{"compound": "tetragonal ordered Mg₀.₆Hg₀.₄Te", "space_group": "I-4m2", "method": "HSE06 with spin-orbit coupling where it matters, averaged at 300 K, over all directions", "mean hole mass in HSE06 [mₑ]": 0.70}